Computed values

LuCuIn(0001) surface (P-62m) (outermost layer Lu3Cu, subsurface Cu2In3 and, on the other side, outermost layer Cu2In3, subsurface Lu3Cu) was studied in DFT-r2SCAN, where its mean specific surface energy equals 1.40 J/m^2 and its mean surface stress (fxx + fyy)/2 (tension positive) equals 1.4 N/m.

Within DFT-r2SCAN, MgGa2TeO6(1 1 0) surface (C2/c) (outermost layer O, subsurface Ga and O) is found to have a mean tensile surface stress (τ11 + τ22)/2 of -1.5 N/m.